Simulation summary

Calculations on RbLi5O6 (Imm2) with PBEsol (remark: doubtful: the cell and its end members may not have kept one structure) yield an E_mix (ref. RbO and LiO, both Immm) of 97.52 meV/atom.